crystalline Si<sub>3</sub>Ge (P-4m2) with 2.5×10²⁰ cm⁻³ of N impurities at 0.694% Si-site occupancy, ordered alloy, periodic neutral dopants, site beside 4 Si, r2SCAN lattice of the undoped material, site symmetry m, SOC not included / LAK on r2SCAN geometries (remark: not checked against measurements) / N contribution to the conduction band minimum: 0.0 % / energy of the minority-spin conduction band edge relative to the majority-spin edge: 0.004 eV